Computed values

## (10-10) surface of AlN with one OH group bonded to each outermost aluminum and one hydrogen atom to each outermost nitrogen, band of the rock of CH3 bonded to Si (mixed with the antisymmetric Si-C stretch of CH3 bonded to Si; the lower in wavenumber of 2 such; 2 modes per cell) at the reacting site after the step O-H* + SiMe3(NMe2) → O-SiMe3* + HNMe2, 0.9 nm² supercell
r2SCAN+rVV10 results
remark: the product may have lower forms
weight of the assigned motion in the band: 62 %

## OH-terminated amorphous SiO2 (4.1 OH nm⁻²), band of the bend of OH bonded to Si (the higher in wavenumber of 2 such; one mode per cell) at the reacting site after the step O-H* + SiMe3(OMe) → O-SiMe2(OMe)* + CH4, 1.5 nm² supercell
r2SCAN+rVV10 results
remark: one small patch, and a learned potential made the glass; the product may have lower forms
weight of the assigned motion in the band: 74 %

## W(110) (clean), band of the bend of CH bonded to two C and two W (mixed with the bend of CH bonded to two C and W; the highest in wavenumber of 5 such; 2 modes per cell) at the reacting site after the step RuCp2 → Ru(C5H5)* + C5H5*, 1.1 nm² supercell
r2SCAN+rVV10 results
remark: the product may have lower forms
weight of the assigned motion in the band: 55 %

## 4H-SiC(0001) with each surface Si atom singly terminated by hydrogen, band of the rock of CH3 bonded to N (mixed with the antisymmetric deformation of CH3 bonded to N; the highest in wavenumber of 3 such; 3 modes per cell) at the reacting site after the step Si-H* + Hf(NMe2)4 → Si-Hf(NMe2)3* + HNMe2, 1.0 nm² supercell
r2SCAN+rVV10 results
remark: the product may have lower forms
weight of the assigned motion in the band: 66 %

## Rh(111) (clean), band of the bend of CH bonded to two C and Rh (mixed with the C-C stretch of CH bonded to two C and Rh; the 4th highest in wavenumber of 6 such; 2 modes per cell) at the reacting site before the step C5H5* + H* → CpH (earlier: CpH dissociates at a bond to H), 1.0 nm² supercell
r2SCAN+rVV10 results
weight of the assigned motion in the band: 49 %

## β-Si3N4(0001) with surface densities of 6.0 nm⁻² for NH2 and 6.0 nm⁻² for NH, band of the symmetric Hf-O stretch of O bonded to C and Hf (one mode per cell) at the reacting site after the step N-H* + Hf(OMe)4 → N-Hf(OMe)3* + MeOH, 1.5 nm² supercell
r2SCAN+rVV10 results
remark: the product may have lower forms; less sure, as it couples to atoms that were held
weight of the assigned motion in the band: 66 %

## H/Si(110) (H-capped everywhere but the reacting site), band of the symmetric Ge-Cl stretch of Cl bonded to Ge (mixed with the Ge-Si stretch of Si bonded to Ge and three Si; motion of the slab's own bonds; one mode per cell) at the reacting site after the step GeCl4(g) → GeCl3* + Cl* (at two bonded surface atoms (bare Si and bare Si)), 1.3 nm² supercell
r2SCAN+rVV10 results
remark: the product may have lower forms; less sure, as it couples to atoms that were held
weight of the assigned motion in the band: 59 %

## Mo(110) (clean), band of the rock of CH3 bonded to N (mixed with the antisymmetric N-C stretch of CH3 bonded to N; the 4th highest in wavenumber of 4 such; one mode per cell) at the reacting site before the step NMe2* → NMe* + CH3* (earlier: NMe2 is adsorbed alone), 1.1 nm² supercell
r2SCAN+rVV10 results
weight of the assigned motion in the band: 45 %

## (10-10) surface of GaN with one NH2 group bonded to each outermost gallium and one hydrogen atom to each outermost nitrogen, band of the wag of NH2 bonded to Ga and Hf (one mode per cell) at the reacting site after the step N-H* + HfCl4 → N-HfCl3* + HCl, 1.0 nm² supercell
r2SCAN+rVV10 results
remark: the product may have lower forms
weight of the assigned motion in the band: 68 %

## diamond(111), with one H on each top C atom, band of the rock of CH3 bonded to Si (the lower in wavenumber of 2 such; 2 modes per cell) at the reacting site after the step C-H* + SiMe3(NMe2) → C-SiMe3* + HNMe2, 0.9 nm² cell
r2SCAN+rVV10 results
remark: the product may have lower forms
weight of the assigned motion in the band: 80 %

## hydroxylated α-Al2O3(0001) with a bridging OH density of 15.3 nm⁻², band of the symmetric Al-O stretch of OH bonded to two Al and Hf (mixed with the symmetric Hf-O stretch of OH bonded to Hf; one mode per cell) at the reacting site before the step O-H* + O-Hf(OH)3* → (O)2Hf(OH)2* + H2O (earlier: HfCl4 binds at O-H and loses Cl as HCl, then H2O replaces the grafted group's Cl with OH, releasing HCl (three times)), 1.4 nm² supercell
r2SCAN+rVV10 results
remark: less sure, as it couples to atoms that were held
weight of the assigned motion in the band: 49 %

## clean monoclinic HfO2(-111) surface, band of the rock of CH3 bonded to Si (mixed with the antisymmetric Si-C stretch of CH3 bonded to Si; the 2nd highest in wavenumber of 3 such; 2 modes per cell) at the reacting site after the step SiMe3Cl → SiMe3* + Cl*, 1.3 nm² supercell
r2SCAN+rVV10 results
remark: the product may have lower forms
weight of the assigned motion in the band: 55 %

## Ir(111) covered by a quarter monolayer of fcc-hollow O in a (2×2) structure, band of the twist of CH2 bonded to C and Ir (mixed with the twist of CH2 bonded to two C; wag of CH2 bonded to C and Ir; one mode per cell) at the reacting site after the step Ru(EtCp)2 → C14H17Ru* + H* (Ru(EtCp)2 dissociates at a C-H bond of an ethyl's CH3), 1.0 nm² supercell
r2SCAN+rVV10 results
remark: the product may have lower forms
weight of the assigned motion in the band: 23 %

## hydroxylated (111) facet of bixbyite-structured In2O3 with 3.4 bridged OH groups/nm², band of the rock of CH3 bonded to Si (mixed with the antisymmetric Si-C stretch of CH3 bonded to Si; the 3rd highest in wavenumber of 3 such; 2 modes per cell) at the reacting site after the step O-H* + SiMe3(NMe2) → O-SiMe3* + HNMe2, 1.8 nm² supercell
r2SCAN+rVV10 results
remark: noisy force constants; the product may have lower forms
weight of the assigned motion in the band: 70 %

## bare (10-10) surface of wurtzite ZnO, band of the antisymmetric Zn-O stretch of O bonded to Mo and three Zn (mixed with the antisymmetric Mo-O stretch of O bonded to Mo and three Zn; the higher in wavenumber of 2 such; one mode per cell) at the reacting site after the step MoO2Cl2 → MoO2Cl* + Cl*, 1.3 nm² supercell
r2SCAN+rVV10 results
remark: the product may have lower forms; less sure, as it couples to atoms that were held
weight of the assigned motion in the band: 54 %

## bare anatase TiO2(101), band of the Mo-O stretch of O bonded to Mo and two Ti (mixed with the symmetric Mo-O stretch of O bonded to Mo and Ti; one mode per cell) at the reacting site after the step MoO2Cl* → MoO2* + Cl* (earlier: MoO2Cl2 dissociates at its bond to Cl), 1.2 nm² supercell
r2SCAN+rVV10 results
remark: the product may have lower forms; less sure, as it couples to atoms that were held
weight of the assigned motion in the band: 62 %

## otherwise H-terminated Si0.75Ge0.25(001)-(2×1), band of the rock of SiH3 bonded to Si (mixed with the motion of the slab's own bonds; 4 modes per cell) at the reacting site after the step Si2H6(g) → SiH3* + SiH3* (at the two atoms of one dimer (bare Si and bare Si)), 2.4 nm² supercell
r2SCAN+rVV10 results
remark: the product may have lower forms
weight of the assigned motion in the band: 79 %

## Ru(0001) (clean), band of the rock of CH3 bonded to N (mixed with the antisymmetric N-C stretch of CH3 bonded to N; the 3rd highest in wavenumber of 4 such; one mode per cell) at the reacting site after the step Ta(NMe2)5 → Ta(NMe2)4* + NMe2*, 1.0 nm² supercell
r2SCAN+rVV10 results
remark: the product may have lower forms
weight of the assigned motion in the band: 45 %

## OH-terminated amorphous InGaZnO4 (6.9 OH nm⁻²), band of the twist of SiH2 bonded to N and O (one mode per cell) at the reacting site before the step O-H* + O-SiH2(NEt2)* → (O)2SiH2* + HNEt2 (earlier: SiH2(NEt2)2 binds at O-H and loses NEt2 as HNEt2), 1.2 nm² supercell
r2SCAN+rVV10 results
remark: one small patch, and a learned potential made the glass
weight of the assigned motion in the band: 74 %